According to r2SCAN+rVV10, Ba3Ge2Bi2 (Immm) has an absorption of a small sphere in water (400 to 700 nm) of 13 μm²/μm³ and an absorption of a small sphere in water (700 to 1350 nm) of 6.8 μm²/μm³.
According to r2SCAN+U+rVV10, AuMnRbCl6 (C2, No. 5) has a volume of 29.5 Å³ per atom.
At the r2SCAN level, K2ZnS2O8 (P21/c, No. 14) shows a nearest neighbours (S–O) of 1.46 Å, a nearest neighbours (Zn–O) of 1.99 Å and a nearest neighbours (K–O) of 2.65 Å.
At the r2SCAN level, Ta2IrGa3 (P63/mmc) shows a states at the Fermi level per eV per atom of its element (Ta 5d) of 0.72, a states at the Fermi level per eV per atom of its element (Ir 5d) of 0.62, a states at the Fermi level per eV per atom of its element (Ga 4s) of 0.009 and a states at the Fermi level per eV per atom of its element (Ga 4p) of 0.10.
According to r2SCAN, ScMgPtAu (F-43m) has a nearest neighbours (Mg–Pt) of 2.83 Å, a nearest neighbours (Sc–Au) of 2.83 Å and a nearest neighbours (Sc–Pt) of 2.83 Å.
According to r2SCAN, Ni4Sr3P4 (Immm, No. 71) has an electrons per atom (filled shells, Ni 3d) of 9.0, a band centre from the Fermi level (filled shells, Ni 3d) of -1.86 eV, an electrons per atom (filled shells, P 3p) of 4.2 and a band centre from the Fermi level (filled shells, P 3p) of -3.72 eV.
At the r2SCAN level, Cu2Ag5 (I4/mmm) shows an interband ε2 (0.5 eV) of 14, an interband ε2 (0.75 eV) of 8.7, an interband ε2 (1 eV) of 5.1, an interband ε2 (1.25 eV) of 1.9, an interband ε2 (1.5 eV) of 1.1 and an interband ε2 (2 eV) of 2.1.
According to r2SCAN, Zn5AgNi2Mg2 (P4/mbm, No. 127) has a plasma frequency of 5.34 eV, a rms Fermi velocity of 6.64 ×10⁵ m/s, a resistivity times mean free path of 12.3 ×10⁻¹⁶ Ω m², a lowest plasma frequency of 5.04 eV, a highest plasma frequency of 5.91 eV and a resistivity times mean free path along best axis of 11.1 ×10⁻¹⁶ Ω m².